First-principles data

At the rVV10 level, STe2 [Fmmm, orthorhombic] shows a G_Hill of 17.33 GPa, a Young's modulus (Voigt–Reuss–Hill average) of 46.31 GPa, a max. Γ phonon freq. (computed cell) of 191.3 cm^-1 and a ν (Hill average) of 0.337.

At the rigid-ion Morse (force field) level, Ca2ZnO3 [Pnma, orthorhombic] shows a G_Hill of 54.66 GPa, a Young's modulus (Voigt–Reuss–Hill average) of 141.4 GPa, a ν (Hill average) of 0.293, a polycrystalline longitudinal elastic wave velocity vl of 6.592 km/s, a polycrystalline transverse sound velocity of 3.565 km/s and a Debye temperature (elastic) of 511.0 K.

At the HSE06 level, InCrO2 [R-3m, rhombohedral] shows a G_Hill of 83.07 GPa, a Young's modulus (Voigt–Reuss–Hill average) of 212.3 GPa, a C11 of 292.2 GPa, a C12 of 84.17 GPa, a C13 of 72.71 GPa and a C33 of 398.4 GPa.

According to LDA, zincblende MgSe has a G_Hill of 15.57 GPa, a Young's modulus (Voigt–Reuss–Hill average) of 42.41 GPa, a C11 of 62.51 GPa, a C12 of 45.38 GPa and a C44 of 23.23 GPa.

At the PET-MAD-S 1.6 (machine-learned potential) level, V6SiAs [Pm-3, cubic] shows a G_Hill of 94.71 GPa, a Young's modulus (Voigt–Reuss–Hill average) of 240.8 GPa, a C11 of 319.4 GPa, a C12 of 103.3 GPa, a C44 of 86.75 GPa and a ν (Hill average) of 0.271.

At the MACE-MPA-0 (machine-learned potential) level, Nb2VMn3Al6 [Imm2, orthorhombic] shows a G_Hill of 43.20 GPa, a Young's modulus (Voigt–Reuss–Hill average) of 117.9 GPa, a max. Γ phonon freq. (computed cell) of 404.1 cm^-1, a VMnAl2–NbMnAl2 mixing energy (F-43m endmembers as reference) of -8.436 meV atom⁻¹, a ν (Hill average) of 0.364 and a polycrystalline longitudinal elastic wave velocity vl of 5.977 km/s.

According to PET-OMAD-S (machine-learned potential), TaNb2Pd6Al3 [Cmmm, orthorhombic] has a G_Hill of 67.29 GPa, a Young's modulus (Voigt–Reuss–Hill average) of 179.6 GPa, a max. Γ phonon freq. (computed cell) of 337.9 cm^-1, a NbPd2Al–TaPd2Al mixing energy (P4/mmm endmembers as reference) of -1.432 meV atom⁻¹, a ν (Hill average) of 0.335 and a polycrystalline longitudinal elastic wave velocity vl of 5.175 km/s.

At the MACE-MPA-0+D3(BJ) (machine-learned potential) level, SrLiBi [P6_3/mmc, hexagonal] shows a G_Hill of 28.14 GPa, a Young's modulus (Voigt–Reuss–Hill average) of 66.56 GPa, a C11 of 81.36 GPa, a C12 of 13.34 GPa, a C13 of 22.37 GPa and a C33 of 44.18 GPa.

According to HSE06, CuIn3Sb2S2 [P-4m2, tetragonal] has a G_Hill of 22.29 GPa, a Young's modulus (Voigt–Reuss–Hill average) of 58.56 GPa, a C11 of 93.98 GPa, a C12 of 29.59 GPa, a C13 of 42.06 GPa and a C33 of 61.04 GPa.

At the MACE-MPA-0 (machine-learned potential) level, CaLaNi [I4mm, tetragonal] shows a G_Hill of 13.50 GPa, a Young's modulus (Voigt–Reuss–Hill average) of 35.16 GPa, a C11 of 66.22 GPa, a C12 of 11.68 GPa, a C13 of 14.89 GPa and a C33 of 52.45 GPa.

According to SevenNet-l3i5 (machine-learned potential), Rb2SeF4Br2 [I4/mmm, tetragonal] has a G_Hill of 3.07 GPa, a Young's modulus (Voigt–Reuss–Hill average) of 8.60 GPa, a C11 of 24.06 GPa, a C12 of 8.64 GPa, a C13 of 11.80 GPa and a C33 of 15.45 GPa.

At the PBEsol level, SrCaSn [F-43m, cubic] shows a G_Hill of 17.85 GPa, a Young's modulus (Voigt–Reuss–Hill average) of 44.63 GPa, a C11 of 60.51 GPa, a C12 of 14.40 GPa and a C44 of 15.03 GPa.

According to PET-OMat-S+D3(BJ) (machine-learned potential), Te2P2S [R-3m, rhombohedral] has a G_Hill of 41.23 GPa, a Young's modulus (Voigt–Reuss–Hill average) of 97.65 GPa, a C11 of 118.8 GPa, a C12 of 24.84 GPa, a C13 of 20.41 GPa and a C33 of 97.37 GPa.

According to PET-OMAD-S (machine-learned potential), ScTlSe2 [P6_3/mmc, hexagonal] has a G_Hill of 24.86 GPa, a Young's modulus (Voigt–Reuss–Hill average) of 63.38 GPa, a C11 of 75.95 GPa, a C12 of 29.05 GPa, a C13 of 31.23 GPa and a C33 of 89.01 GPa.

According to PBEsol, In5NP2As2 [R3m, rhombohedral] has a G_Hill of 27.38 GPa, a Young's modulus (Voigt–Reuss–Hill average) of 72.22 GPa, a C11 of 104.6 GPa, a C12 of 48.51 GPa, a C13 of 41.22 GPa and a C33 of 128.1 GPa.

According to r2SCAN, GdCuO2 [P6_3/mmc, hexagonal] has a G_Hill of 32.14 GPa, a Young's modulus (Voigt–Reuss–Hill average) of 88.72 GPa, a C11 of 181.6 GPa, a C12 of 69.91 GPa, a C13 of 91.99 GPa and a C33 of 264.6 GPa.